compound & space group & system & measured & functional & remark & result \\
\hline
(100)-oriented Cs$_{2}$AuBr$_{7}$ surface & I4/mmm & 15.9 Å slab & - & sX-LDA & - & theoretical smallest direct gap 1.696 eV \\
(001)-oriented SrScAgTe$_{3}$ surface & P2$_{1}$/m & 9.5 Å slab & - & HISS+SOC & - & theoretical smallest direct gap 1.889 eV \\
(101)-oriented RbAuS$_{2}$ surface & P4/mbm & 14.5 Å slab & - & HSE12s & - & theoretical smallest direct gap 1.884 eV \\
Rb2KOCl & Cmcm & - & - & HSE06 & - & theoretical smallest direct gap 2.466 eV \\
AgCl & P42/mnm & (110) surface, 12.5 Å film & bulk AgCl (phase not stated): smallest direct gap = 5.46 eV (4.2 K, exciton peak plus binding energy, optical absorption) & OFR2 & doubtful: the cells may differ in a second way, such as a distortion that only some of them made, so their differences needn't come from the stated change & theoretical smallest direct gap 1.547 eV \\
Sr$_{5}$SSe$_{4}$ & I4/mmm & - & - & HISS & - & theoretical smallest direct gap 3.539 eV; hole mass (harmonic mean over directions) 0.480 m_e \\
(001)-oriented FeAl$_{3}$ surface & P4$_{2}$/mnm & 15.7 Å slab & - & HSEsol & - & theoretical smallest direct gap 0.596 eV \\
(100)-oriented Mg$_{2}$CdZn$_{2}$Se$_{5}$ surface & Imm2 & 4.1 Å slab & - & HISS & - & theoretical smallest direct gap 3.861 eV \\
(11$\bar{2}$0)-oriented Sc$_{2}$Te$_{3}$ surface & R$\bar{3}$ & 10.6 Å slab & - & vdW-DF3-opt1 & - & theoretical smallest direct gap 0.615 eV \\
InP & - & (100)-cut slab, slab thickness of about 14 Å & - & HSE06 & - & theoretical smallest direct gap 1.842 eV \\
(11$\bar{2}$0)-oriented LiNbO$_{2}$ surface & R3m & 7.2 Å slab & - & HSE06 & - & theoretical smallest direct gap 1.060 eV \\
(001)-oriented Ba$_{2}$TaN$_{3}$ surface & C2/c & 13.2 Å slab & - & HSE12s & - & theoretical smallest direct gap 2.836 eV \\
(110)-oriented Rb$_{3}$TaSe$_{2}$Po$_{2}$ surface & Fmm2 & 21.2 Å slab & - & SCAN+rVV10 & - & theoretical smallest direct gap 1.730 eV \\
I6PdRb2(1 0 1) & I4/m & 19.0 Å thick film & - & LAK & - & theoretical smallest direct gap 0.682 eV \\
(010)-oriented CsSnFBr$_{2}$ surface & P2$_{1}$/m & 6.6 Å slab & - & r²SCAN+D3(BJ)+SOC & doubtful: the cells may differ in a second way, such as a distortion that only some of them made, so their differences needn't come from the stated change & theoretical smallest direct gap 3.662 eV \\
W2SeTe3 & Cm & - & - & rVV10 & - & theoretical smallest direct gap 0.932 eV \\
BaAgAsTe3 & P21/m & - & - & r²SCAN+SOC & - & theoretical smallest direct gap 0.317 eV \\
CsClF$_{6}$ & R$\bar{3}$ & - & - & HSEsol & - & theoretical smallest direct gap 4.619 eV \\
BaCu2S2 & Pnma & (001) surface, 10.2 Å film & bulk BaCu2S2 (α, Pnma): band gap = 2.3 eV & HSE06 & - & theoretical smallest direct gap 1.533 eV \\
(11$\bar{2}$0)-oriented In$_{3}$Ga$_{2}$As$_{4}$Sb surface & R3m & 8.5 Å slab & - & HSE06 & - & theoretical smallest direct gap 1.523 eV \\
(110)-oriented TaMoO$_{4}$ surface & I4$_{1}$md & 9.7 Å slab & - & HSE06 & - & theoretical smallest direct gap 0.413 eV \\
(110)-oriented SrCaSn surface & F$\bar{4}$3m & 16.3 Å slab & - & r2SCAN & - & theoretical smallest direct gap 0.714 eV \\
(010)-oriented LiTlZnSe$_{2}$ surface & C2/m & 6.2 Å slab & - & HSE12+SOC & - & theoretical smallest direct gap 2.765 eV \\
Ca$_{2}$CdI$_{6}$ & C2/m & isolated sheet, 1L & - & HSE06+D3 & - & theoretical smallest direct gap 3.911 eV \\